DFT results

* Sc2InGa3Al6P12 in P1: DFT-LDA mixing energy relative to InGaAl2P4 and ScGaAl2P4 in the Pm structure 0.198 meV/atom, hole eff. mass (directional harmonic avg.) 0.400 m₀